Simulation summary

| Formula | Case | Method | Remark | C 1s CLS (reference: C bonded to 3 H and C in gas-phase Et2Zn, work function φ of the adsorbate-free surface added) [eV] |
|---|---|---|---|---|
| bare Co(0001) | C atom (in C2H5; bonded to 3 H and C, and to Co of the surface) of the adsorbed product of the step ZnEt2 → ZnEt* + Et*, coverage 1.19 per nm² | RPBE ΔSCF on r2SCAN+rVV10 geometries | not checked against measurements; the product may have lower forms | -0.91 |